First-principles data

ωB97M-V/SMD//B3LYP-D4 gives the aqueous cleavage of the Si-C bond of Si(OH)2F-CH2SiH3 (a cluster model of SiC or SiCO) by HF with H3O⁺ (3 further explicit waters, etchant at 1 mol/L, its parts already together, an alternative to the lowest path found, associative path) (remark: this method missed its lab check) a ΔG‡ at 25 °C (maximum rise in G from the reactants or any prior minimum) of 152.2 kJ mol⁻¹. rev-vdW-DF2 predicts that monolayer SnS2 on a polar monolayer of CuBiP2S6 (√3×√3 on 1×1 cells, rotated by 30°, the polar layer strained to fit, the polar layer's dipole towards SnS2, which lies on its side with the Cu) (remark: not checked against measurements) has a calculated band gap of 0.75 eV.